Computed values

RhMn5 (Cmmm) / r²SCAN / Im ε_inter at ħω = 0.5 eV: 24 / Im ε_inter at ħω = 0.75 eV: 27 / Im ε_inter at ħω = 1 eV: 29 / Im ε_inter at ħω = 1.25 eV: 28 / Im ε_inter at ħω = 1.5 eV: 27 / Im ε_inter at ħω = 2 eV: 25